tetragonal LaNiAuGe2 (P4/nmm) / DFT-r2SCAN (remark: metallic, and in good metals electrons carry most of the heat) / bulk-to-shear modulus ratio 2.07 / speed of sound (longitudinal) 4.44 km/s / transverse acoustic velocity 2.41 km/s / Debye sound velocity vD 2.69 km/s / characteristic Debye temperature Θ 301 K / κ_min 0.73 W/(m·K)